Computed values

Task: estimate the r²SCAN with spin–orbit coupling result for In2GeSe in I-42d (remark: The undoped crystal's own electrons and holes change the coefficient by 10 μV/K or more up to 10¹⁸ per cm³ at 300 K, up to 10¹⁹ at 600 K and up to 10²⁰ at 900 K, and the second set's often at heavier doping and lower temperature too. Those values, of which some even have their sign reversed, hang on the gap, and on giving electrons and holes the same relaxation time. r2SCAN usually makes a gap too narrow. HSE06 gives these bands a gap of 0.43 eV).
Answer: relaxation-time-normalized electrical conductivity of the undoped crystal at 300 K 0.070 ×10¹⁸ per Ω m s, relaxation-time-normalized electrical conductivity of the undoped crystal at 600 K 0.64 ×10¹⁸ per Ω m s and relaxation-time-normalized electrical conductivity of the undoped crystal at 900 K 1.6 ×10¹⁸ per Ω m s

Task: estimate the r²SCAN+rVV10 result for BS2 in P21/c.
Answer: rms displacement of B along the a axis at 298 K 0.135 Å, √⟨u_b²⟩ of B at 298 K 0.106 Å, root-mean-square displacement of boron along the c axis at 298 K 0.154 Å, rms displacement of S along the a axis at 298 K 0.132 Å, √⟨u_b²⟩ of S at 298 K 0.110 Å and root-mean-square displacement of sulfur along the c axis at 298 K 0.190 Å

Q: What does r²SCAN with spin–orbit coupling give for electrons in the conduction band of ZnCu2SiSe3S in Cm?
A: The peak relaxation-time-normalized power factor at 300 K with S at least 100 μV K⁻¹ in absolute value is 1.6 ×10¹⁰ W/(m K² s) and the peak relaxation-time-normalized power factor at 600 K with S at least 100 μV K⁻¹ in absolute value is 5.4 ×10¹⁰ W/(m K² s).

Q: What does r²SCAN give for B1 potassium fluoride?
A: The high-frequency dielectric constant ε_∞ is 1.93, the phonon contribution to the static permittivity is 3.50, the optical refractive index is 1.39, the optical birefringence is 0.000, the reflectance in the transparent region below the gap is 0.027 and the optical polarizability is 2.13 Å³ per formula unit.
Experiment gives it an electronic permittivity of 1.85 and a refractive index of 1.361 (at 589 nm, 298 K).

Task: estimate the r²SCAN+rVV10 result for AuF2 in Cmce.
Answer: vibrational free energy F_vib at T = 50 K 37 meV atom⁻¹, vibrational free energy F_vib at T = 100 K 33 meV atom⁻¹, vibrational free energy F_vib at T = 200 K 13 meV atom⁻¹, vibrational free energy F_vib at T = 298 K -16 meV atom⁻¹, vibrational free energy F_vib at T = 600 K -147 meV atom⁻¹ and vibrational free energy F_vib at T = 1000 K -380 meV atom⁻¹

Task: estimate the PBEsol result for Pt5Mn in Cmmm.
Answer: plasma frequency of the majority-spin carriers 4.6 eV, Fermi-level DOS of majority-spin electrons 0.61 per eV per atom, λ (majority spin) 0.28, electron–phonon transport coupling constant λ_tr for majority-spin carriers 0.30, plasma frequency of the minority-spin carriers 3.5 eV and minority-spin density of states at the Fermi level 0.41 per eV per atom

Q: What does r²SCAN give for Zn5TeSe4 in R3m?
A: The static dielectric constant κ is 9.9.

Task: estimate the r²SCAN with spin–orbit coupling result for electrons in the conduction band of CuGeIrS4 in Imma (remark: The undoped crystal's own electrons and holes change the coefficient by 10 μV/K or more up to 10¹⁸ per cm³ at 900 K, and the second set's often at heavier doping and lower temperature too. Those values hang on the gap, and on giving electrons and holes the same relaxation time. r2SCAN usually makes a gap too narrow. HSE06 gives these bands a gap of 1.37 eV).
Answer: (PF/τ)_max (300 K) 3.5 ×10¹⁰ W/(m K² s), (PF/τ)_max (600 K) 12 ×10¹⁰ W/(m K² s) and (PF/τ)_max (900 K) 24 ×10¹⁰ W/(m K² s)

Task: estimate the r²SCAN result for CdSiAsP in Cc (remark: signs depend on the cell's orientation).
Answer: piezoelectric coefficient d31 0.8 pC/N, piezoelectric coefficient d32 -0.7 pC/N, piezoelectric coefficient d33 0.0 pC/N and piezoelectric coefficient d35 0.0 pC/N

Q: What does HSE06 give for Sc3AsO7 in C2221?
A: The high-frequency dielectric constant ε_∞ is 4.12, the optical refractive index is 2.03, the optical birefringence is 0.008, the reflectance in the transparent region below the gap is 0.116 and the optical polarizability is 14.3 Å³ per formula unit.

Task: estimate the r²SCAN with spin–orbit coupling result for PtSnSe in Pca21 (remark: The undoped crystal's own electrons and holes change the coefficient by 10 μV/K or more up to 10¹⁹ per cm³ at 600 K and up to 10²⁰ at 900 K, and the second set's often at heavier doping and lower temperature too. Those values, of which some even have their sign reversed, hang on the gap, and on giving electrons and holes the same relaxation time. r2SCAN usually makes a gap too narrow. HSE06 gives these bands a gap of 0.67 eV).
Answer: Seebeck coefficient along c at zero doping and T = 300 K -513 uV/K, Seebeck coefficient along c at zero doping and T = 600 K -272 uV/K and Seebeck coefficient along c at zero doping and T = 900 K -186 uV/K

Task: estimate the r²SCAN with spin–orbit coupling result for electrons in MgCN2 in P63/mmc.
Answer: thermopower S with 1e+18 carriers/cm³ at 600 K -671 uV/K, thermopower S with 1e+19 carriers/cm³ at 600 K -474 uV/K, thermopower S with 1e+20 carriers/cm³ at 600 K -279 uV/K and thermopower S with 1e+21 carriers/cm³ at 600 K -115 uV/K

Q: What does HSE06 with spin–orbit coupling give for Al2CaGe2 in P-3m1?
A: The a-axis Seebeck coefficient α_a (undoped, T = 300 K) is -82 uV/K, the a-axis Seebeck coefficient α_a (undoped, T = 600 K) is -102 uV/K, the a-axis Seebeck coefficient α_a (undoped, T = 900 K) is -109 uV/K, the Seebeck coefficient along c at zero doping and T = 300 K is 35 uV/K, the Seebeck coefficient along c at zero doping and T = 600 K is 72 uV/K and the Seebeck coefficient along c at zero doping and T = 900 K is 89 uV/K.

Task: estimate the r²SCAN+U and HSE06 result for CrGeNbO6 in P42nm.
Answer: static dielectric constant κ 21.2

Q: What does r²SCAN with spin–orbit coupling give for electrons in the conduction band of CuAg3S2 in I41/a?
A: The thermopower S with 1e+18 carriers/cm³ at 600 K is -589 uV/K, the thermopower S with 1e+19 carriers/cm³ at 600 K is -393 uV/K, the thermopower S with 1e+20 carriers/cm³ at 600 K is -211 uV/K and the thermopower S with 1e+21 carriers/cm³ at 600 K is -63 uV/K.

Q: What does r²SCAN give for ScBiTeO6 in P-31c (600 K)?
A: The median MFP of heat-carrying phonons is 4.9 nm, the median phonon group velocity (heat-carrying modes) is 2.2 km s⁻¹ and the median relaxation time τ of the heat carriers is 2.6 ps.